{"compound": "SnSi2O6", "space_group": "C2", "method": "PBE", "electron band mass [m0]": 0.60}
{"compound": "GaAl2P2As", "space_group": "Cm", "method": "PBE", "electron band mass [m0]": 0.26}
{"compound": "Lu₂ScAlO₆", "space_group": "P4/mmm", "method": "LAK", "electron band mass [m0]": 0.51}
{"compound": "B2NP", "space_group": "Amm2", "system": "at 2 GPa", "method": "GFN1-xTB (tight binding)", "electron band mass [m0]": 0.58}
{"compound": "H2SeO3", "space_group": "P1", "method": "vdW-DF-cx", "electron band mass [m0]": 1.13}
{"compound": "Li2TaNbSe6", "space_group": "R3", "method": "TPSS", "remark": "doubtful", "electron band mass [m0]": 0.35}
{"compound": "CdSc₂O₄", "space_group": "Fd-3m", "method": "PBEsol", "electron band mass [m0]": 0.35}
{"compound": "Zn₃SSe₂", "space_group": "Cmc2₁", "system": "-3% biaxial strain in the (100) plane", "method": "r2SCAN", "electron band mass [m0]": 0.15}
{"compound": "Rb₂Ni₃S₄", "space_group": "Fmmm", "system": "-2.25% uniaxial strain along [010]", "method": "PBEsol", "electron band mass [m0]": 1.04}
{"compound": "A-type La₂O₃", "system": "-2% uniaxial strain along [0001]", "method": "PBE", "remark": "doubtful", "electron band mass [m0]": 1.43}
{"compound": "AlBN₂", "space_group": "Cm", "system": "+1% biaxial strain in the (001) plane, other dimensions held", "method": "PW91", "electron band mass [m0]": 0.75}
{"compound": "KAsO2", "space_group": "R-3m", "method": "rev-vdW-DF2", "electron band mass [m0]": 0.38}
{"compound": "MgScGaO₄", "space_group": "R3m", "system": "+3% biaxial strain in the (0001) plane, other dimensions held", "method": "mBJ", "electron band mass [m0]": 0.55}
{"compound": "B6P5N", "space_group": "Cm", "method": "r2SCAN", "remark": "doubtful", "electron band mass [m0]": 0.38}
{"compound": "Sn4S5Se3", "space_group": "R3m", "system": "+1.6% biaxial strain in the (0001) plane", "method": "LDA", "electron band mass [m0]": 0.34}
{"compound": "B₅Sb₃As₂", "space_group": "Imm2", "method": "LAK", "electron band mass [m0]": 0.31}